DFT results

Within r2SCAN, B4NPAs2 (P-4m2) is found to have a harmonic average of the effective mass of holes over crystal directions of 0.271 m_e.
Within AM05, BaPdH2 (R-3m) is found to have a harmonic average of the effective mass of holes over crystal directions of 0.395 m_e.
SrZn2O3 (Immm) was studied in r2SCAN, where its harmonic average of the effective mass of holes over crystal directions equals 1.042 m_e.
Na2LiOCl (P4/mmm) was studied in PBEsol (remark: doubtful), where its harmonic average of the effective mass of holes over crystal directions equals 2.808 m_e.
LaAlF6 (R-3) was studied in r2SCAN (remark: doubtful), where its harmonic average of the effective mass of holes over crystal directions equals 5.845 m_e.
Within BEEF-vdW, RbAuS2 (P4/mbm) (remark: doubtful) is found to have a harmonic average of the effective mass of holes over crystal directions of 6.171 m_e.
TiSi2C3 (P3m1) was studied in LDA, where its harmonic average of the effective mass of holes over crystal directions equals 0.822 m_e.
MgSiPAs (Cc) was studied in r²SCAN+D4, where its harmonic average of the effective mass of holes over crystal directions equals 0.320 m_e.
Ba2Ag5LaSe5S (Cm) was studied in r2SCAN, where its harmonic average of the effective mass of holes over crystal directions equals 0.661 m_e.
Within r2SCAN, HgZn3SeTe2S (Pm) (remark: doubtful) is found to have a harmonic average of the effective mass of holes over crystal directions of 0.473 m_e.
CaO3 (Aea2) was studied in vdW-DF3-opt2, where its harmonic average of the effective mass of holes over crystal directions equals 1.963 m_e.
MgB2SiO6 (R-3) was studied in TASK (remark: doubtful), where its harmonic average of the effective mass of holes over crystal directions equals 1.412 m_e.
B5N4Sb (I-4) was studied in GFN1-xTB (tight binding), where its harmonic average of the effective mass of holes over crystal directions equals 0.875 m_e, its polycrystalline shear modulus in the Voigt-Reuss-Hill approximation equals 164.6 GPa, its Hill-averaged Young's modulus equals 401.9 GPa, its elastic stiffness coefficient c11 equals 476.6 GPa and its elastic stiffness coefficient c12 equals 65.16 GPa.
Within PBEsol, Mg2Zn3S4Se (Imm2) (remark: doubtful) is found to have a harmonic average of the effective mass of holes over crystal directions of 0.486 m_e.
Within r²SCAN+D4, AsSCl (P21/m) is found to have a harmonic average of the effective mass of holes over crystal directions of 1.237 m_e.
Within r²SCAN+D4, wurtz-stannite AgCd2GaSe4 (Pmn21) is found to have a harmonic average of the effective mass of holes over crystal directions of 0.293 m_e.
Within PBEsol, Al2GaN3 (P-3m1) (remark: doubtful) is found to have a harmonic average of the effective mass of holes over crystal directions of 1.399 m_e.
AlSnO3 (P-31m) was studied in PBEsol, where its harmonic average of the effective mass of holes over crystal directions equals 0.480 m_e, its polycrystalline shear modulus in the Voigt-Reuss-Hill approximation equals 46.19 GPa, its Hill-averaged Young's modulus equals 121.4 GPa, its elastic stiffness coefficient c11 equals 235.6 GPa and its elastic stiffness coefficient c12 equals 78.13 GPa.
Within N12, Ba3Mg3Sb2AsH3 (R3) is found to have a harmonic average of the effective mass of holes over crystal directions of 0.566 m_e.
Within rVV10, Sn3S2Se4 (P3m1) is found to have a harmonic average of the effective mass of holes over crystal directions of 0.630 m_e, a polycrystalline shear modulus in the Voigt-Reuss-Hill approximation of 17.83 GPa, a Hill-averaged Young's modulus of 45.77 GPa, an elastic stiffness coefficient c11 of 98.09 GPa and an elastic stiffness coefficient c12 of 29.89 GPa.
CaTlSbBr3Cl3 (P1) was studied in PBEsol, where its harmonic average of the effective mass of holes over crystal directions equals 1.522 m_e, its polycrystalline shear modulus in the Voigt-Reuss-Hill approximation equals 5.22 GPa, its Hill-averaged Young's modulus equals 14.07 GPa, its ω_max(Γ) of the simulation cell equals 236.2 cm^-1, its excess enthalpy over a mechanical mixture of P312 CaTlSbCl6 and P312 CaTlSbBr6 equals 0.083 meV atom⁻¹ and its Poisson's ratio from the Hill-averaged bulk and shear moduli equals 0.347.
Ga3SnCN3 (Pm) was studied in AM05, where its harmonic average of the effective mass of holes over crystal directions equals 0.359 m_e.
Within LMBJ, HgPSeS2 (C2/m) is found to have a harmonic average of the effective mass of holes over crystal directions of 0.998 m_e.
SrGeTe2 (R-3m) was studied in LDA, where its harmonic average of the effective mass of holes over crystal directions equals 0.472 m_e.